DFT results

r2SCAN run on hexagonal N₆Ta₅ (P6₃/mcm), Cᵢ center, ground-state configuration, C kicks out N and occupies its site, 1 N neighbours, host N off lattice sites, C supplied by CH₄ with H₂ evolved (remark: not checked against measurements; the real crystal is probably full of vacancies, unlike this ideal one) finished: heat of solution without zero-point correction = 5.14 eV, heat of solution with zero-point correction = 4.61 eV